Computed values

* α-cristobalite SiO₂(101) slab terminated by 2.4 Me3SiO and 2.4 OH groups per nm² of surface, Zr atom (in a molecule with no bond to the surface; bonded to 3 N and 5 C) of intact adsorbed ZrCp(NMe2)3, coverage 0.61 per nm²: PBEsol ΔSCF on r2SCAN+rVV10 geometries (remark: not checked against measurements; one of several forms of this termination; less sure for a transition metal in a compound) shift in Zr 3d5/2 binding energy from Zr bonded to 3 N and 5 C in gas-phase ZrCp(NMe2)3 -0.76 eV
* the gas-phase oxidative addition Ir(CH2CHCH2)(CO)2 + HI → IrH(CH2CHCH2)I(CO)2: ωB97X-D3(BJ) (remark: the path may end in a higher isomer of the product) Hirshfeld partial charge on Ir in the reaction product 0.12 e
* (010)-oriented β-Ga₂O₃ with a hydroxylated surface (terminal OH: 5.8 × 10¹⁴ cm⁻², bridging OH: 5.8 × 10¹⁴ cm⁻²), surface Ga atom (bonded to 4 O, and to 2 O of the adsorbate; 1.9 Å below the adsorbate-free surface's top heavy atom) beside the adsorbed product of the step OH* + AcOH → OAc* + H2O, coverage 0.73 per nm²: HSE06 ΔSCF on r2SCAN+rVV10 geometries (remark: its lab check passed, but had no case like this; its calibration, in a metal, may not carry over; the product may have lower forms) Ga 2p3/2 core ionization energy (relative to the vacuum level of the surface with no adsorbate, calibrated using one experimental peak) 1122.74 eV
* gaseous TeHMe, name: hydrido(methyl)tellurium: G0W0@ωB97X-D3(BJ)//ωB97X-D3(BJ) (remark: not checked against measurements) binding energy of occupied level 2 counted down from the HOMO, degenerate levels counted once 10.9 eV, binding energy of occupied level 3 counted down from the HOMO, degenerate levels counted once 12.4 eV, binding energy of occupied level 4 counted down from the HOMO, degenerate levels counted once 14.9 eV, binding energy of occupied level 5 counted down from the HOMO, degenerate levels counted once 19.1 eV, binding energy of occupied level 6 counted down from the HOMO, degenerate levels counted once 23.2 eV
* amorphous phase of In-Ga-Zn-O with 4:1:1 cation stoichiometry, In atom (with a share of the trapped electrons; neighbours O at 2.12, 2.20, 2.28 and 2.36 Å; nearest metal In at 3.16 Å; 1.87 Å from the defect) at an O vacancy holding one H (charge -1; as H on metal; the missing O was bonded to 4 In; nearest metals In at 1.9 Å, In at 1.9 Å, In at 2.2 Å, In at 2.7 Å and In at 3.9 Å): r2SCAN ΔSCF (remark: not checked against measurements; a learned potential made the glass; it may ionize in a larger cell; metals trap two of the electrons, and in HSE06 such forms are almost never as stable as charge +1; without the cell's charged background, about 0.2 eV higher per unit of positive charge) E_B(In 3d) − ⟨E_B(In 3d, defect-free film)⟩ -0.59 eV
* zinc-blende InP (F4̄3m), substitutional nickel on the indium site, charge -1, 2 unpaired electrons, no free-carrier scattering, 1e20 defects/cm³: r2SCAN + T-matrix and Boltzmann transport (remark: this method missed its lab check on dopants that give free carriers; the defect's scattering is probably a little low; leaves out scattering by the defect's spin or reorientation) lattice thermal conductivity κ_L at 300 K for a boundary mean free path of 20 nm 3.47 W/(m K), lattice thermal conductivity κ_L at 300 K for a boundary mean free path of 100 nm 6.64 W/(m K), lattice thermal conductivity κ_L at 300 K for a boundary mean free path of 1000 nm 10.6 W/(m K)
* amorphous GaZnO_x (Ga/Zn = 2/1), Ga atom (bonded to 4 O; 3.52 Å from the defect) at interstitial H (charge +1; as a hydroxyl; nearest metals Ga at 2.5 Å, Zn at 2.6 Å, Ga at 3.2 Å, Zn at 3.3 Å and Ga at 3.3 Å): HSE06 on r2SCAN geometries (remark: such values missed their lab check; a learned potential made the glass; includes a lasting rearrangement of the glass) C_Q(⁷¹Ga) 13.9 MHz
* aqueous-phase hydrolysis of the Si–O linkage in Si(CH₃)₃-OH, a cluster mimicking a low-dielectric-constant organosilicate, with the assistance of H₃PO₄, 3 further explicit waters, etchant at 1 mol/L, an alternative to the lowest path found, direct path with no adduct: PBE0-D3(BJ)/SMD//B3LYP-D4 (remark: this method missed its lab check) ΔG‡ at 25 °C (maximum rise in G from the reactants or any prior minimum) 85.9 kJ mol⁻¹